Simulation summary

Compound; Space group; System; Method; Remark; Net moment [μB/atom]
cubic VAu3; #221; -; r2SCAN+rVV10; -; 0.90
MnCuCo4Sn2; P4/mmm; -0.75% biaxial strain in the (001) plane; hybrid DFT (HSE06); doubtful: the cell isn't fully relaxed; 1.34